Simulation summary

hydroxyl-terminated alpha-Al2O3 (0001) (15.3 bridging OH per nm²) at a HCl coverage of 4.4 per nm² (A = 1.37 nm² per surface cell) was studied in r2SCAN+rVV10, where its highest occupied level of the slab's upper half (relative to vacuum) equals -8.29 eV and its lowest unoccupied level of the slab's upper half (relative to vacuum) equals -1.98 eV.
the initially bare InP(110) surface at HCl coverage of 6.1 nm⁻² (A = 1.47 nm² per surface cell) was studied in HSE06//r2SCAN+rVV10 (remark: a rebuilt layer, which a real surface needn't reach; r2SCAN+rVV10 missed its lab check on level shifts), where its highest occupied level of the slab's upper half (relative to vacuum) equals -6.83 eV and its lowest unoccupied level of the slab's upper half (relative to vacuum) equals -4.61 eV.
rearranged bare monoclinic HfO2(001) after adsorption of 5.7 HCl/nm² (A = 1.05 nm² per surface cell) was studied in r2SCAN+rVV10 (remark: a rebuilt layer, which a real surface needn't reach), where its highest occupied level of the slab's upper half (relative to vacuum) equals -7.57 eV and its lowest unoccupied level of the slab's upper half (relative to vacuum) equals -3.25 eV.
a rearranged form of hydroxylated hexagonal La2O3(0001), with OH, after replacing 5.0 OH per nm² by F (1.20 nm² cell) was studied in HSE06//r2SCAN+rVV10, where its highest occupied level of the slab's upper half (relative to vacuum) equals -5.91 eV and its lowest unoccupied level of the slab's upper half (relative to vacuum) equals -0.85 eV.
hydroxylated rutile SnO2(110), with 4.7 terminal OH and 4.7 bridging OH per nm², after replacing 9.3 OH per nm² by Cl (A = 1.29 nm² per surface cell) was studied in r2SCAN+rVV10 (remark: sensitive to the slab's thickness), where its highest occupied level of the slab's upper half (relative to vacuum) equals -6.74 eV and its lowest unoccupied level of the slab's upper half (relative to vacuum) equals -6.39 eV.
MgO(100), initially unterminated, after 0.7 O/nm² were exchanged for 2 Br each (A = 1.41 nm² per surface cell) was studied in HSE06//r2SCAN+rVV10, where its highest occupied level of the slab's upper half (relative to vacuum) equals -6.29 eV and its lowest unoccupied level of the slab's upper half (relative to vacuum) equals -1.82 eV.
AlN(10-10), with one F on each top Al and one H on each top N, after replacing 6.5 N per nm² by 3 F each (0.93 nm² cell) was studied in r2SCAN+rVV10 (remark: a rebuilt layer, which a real surface needn't reach), where its highest occupied level of the slab's upper half (relative to vacuum) equals -6.91 eV and its lowest unoccupied level of the slab's upper half (relative to vacuum) equals -2.83 eV.
Within r2SCAN+rVV10, hydroxylated β-Ga2O3(010), with 5.8 terminal OH and 5.8 bridging OH per nm², after replacing 0.7 OH per nm² by Br (1.37 nm² cell) is found to have a highest occupied level of the slab's upper half (relative to vacuum) of -7.18 eV and a lowest unoccupied level of the slab's upper half (relative to vacuum) of -3.76 eV.
a rearranged OH-bearing amorphous InGaZnO4 slab with 1.7 Cl atoms per nm² in place of OH (A = 1.16 nm² per surface cell) was studied in HSE06//r2SCAN+rVV10 (remark: one patch of a glass that a learned potential made), where its highest occupied level of the slab's upper half (relative to vacuum) equals -8.06 eV and its lowest unoccupied level of the slab's upper half (relative to vacuum) equals -4.56 eV.
β-Si3N4(0001) with 6.0 F and 6.0 NH per nm², after replacing 1.3 N per nm² by 3 F each (1.50 nm² cell) was studied in r2SCAN+rVV10 (remark: a rebuilt layer, which a real surface needn't reach), where its highest occupied level of the slab's upper half (relative to vacuum) equals -6.70 eV and its lowest unoccupied level of the slab's upper half (relative to vacuum) equals -1.25 eV.
4H-SiC(0001), with one H on each top Si atom, after adsorbing 3.1 HCl per nm² (A = 0.98 nm² per surface cell) was studied in r2SCAN+rVV10 (remark: a rebuilt layer, which a real surface needn't reach; on the hexagonally stacked one of this polytype's two terraces; this method missed its lab check on level shifts), where its highest occupied level of the slab's upper half (relative to vacuum) equals -6.86 eV and its lowest unoccupied level of the slab's upper half (relative to vacuum) equals -3.73 eV.
bare GaN(10-10) (0.99 nm² cell) was studied in r2SCAN+rVV10, where its highest occupied level of the slab's upper half (relative to vacuum) equals -5.87 eV and its lowest unoccupied level of the slab's upper half (relative to vacuum) equals -3.91 eV.
Within r2SCAN+rVV10, the initially bare rutile TiO2(110) surface at HF coverage of 0.9 nm⁻² (A = 1.15 nm² per surface cell) (remark: sensitive to the slab's thickness) is found to have a highest occupied level of the slab's upper half (relative to vacuum) of -7.92 eV and a lowest unoccupied level of the slab's upper half (relative to vacuum) of -5.24 eV.
Within HSE06//r2SCAN+rVV10, a rearranged form of fluorinated monoclinic ZrO2(-111), with F (A = 1.33 nm² per surface cell) is found to have a highest occupied level of the slab's upper half (relative to vacuum) of -10.05 eV and a lowest unoccupied level of the slab's upper half (relative to vacuum) of -4.17 eV.
Si(111), with one Cl on each top Si atom, after replacing 0.9 Cl per nm² by F (1.15 nm² cell) was studied in r2SCAN+rVV10 (remark: this method missed its lab check on level shifts), where its highest occupied level of the slab's upper half (relative to vacuum) equals -5.99 eV and its lowest unoccupied level of the slab's upper half (relative to vacuum) equals -4.80 eV.
a rearranged form of amorphous SiO2 with OH, after replacing 4.1 OH per nm² by F (1.45 nm² cell) was studied in r2SCAN+rVV10 (remark: a rebuilt layer, which a real surface needn't reach; one patch of a glass that a learned potential made), where its highest occupied level of the slab's upper half (relative to vacuum) equals -9.16 eV and its lowest unoccupied level of the slab's upper half (relative to vacuum) equals -2.43 eV.